Computed values

Calculations on CaBr₂·6H₂O in P321 with r2SCAN+D3 yield a net spin moment of 0.0 μ_B/atom.
With DFT-PBE, we obtain for MnBi₂S₄ in P1̄ a V/N of 24 Å3/atom.
With r2SCAN+D4, we obtain for rhodium(III) oxide hydroxide (RhO(OH)) in Pmn2₁ a position of the strongest infrared absorption line of 1769 cm⁻¹, an IR intensity of the strongest mode of 3541 km/mol per formula unit, a volume-normalised total infrared band strength of 204.02 km/mol per Å³ and a maximum zone-center phonon frequency without the nonanalytic correction of 1769 cm⁻¹.
Calculations on MoLaN₃ in R3̄c (nonmagnetic calculation) with DFT (r2SCAN) yield an incompressibility of 225 GPa.
With r2SCAN+rVV10, we obtain for Rb₂TeSe₄ in C2/m a static dielectric constant κ of 14.
With DFT-PBEsol, we obtain for BiSmO in P4/nmm a Hubbard-I promotion energy of an f electron into empty conduction states of 6.7 eV.
Calculations on lithium cyanate (LiOCN) in R3m with DFT (r2SCAN) yield a calculated minimum direct energy gap of 5.51 eV.
With hybrid DFT (HSE06), we obtain for AuLiI₄ in P2₁/m a calculated band gap of 0.9 eV.
Calculations on Ra₂RbBr₅ in I4/mcm with r2SCAN+rVV10 yield a net spin moment of 0.0 μ_B/atom.
Calculations on PrI₂Br in Cmcm with r2SCAN+rVV10 (remark: 4f moments left out) yield a net spin moment of 0.0 μ_B/atom.
Calculations on La₃KGeS₃ in R3m with r2SCAN+rVV10 yield an E_f of -1.9 eV/atom.
Calculations on trisilver phosphate (Ag₃PO₄) in Pmn2₁ with hybrid DFT (HSE06) yield a calculated band gap of 1.9 eV.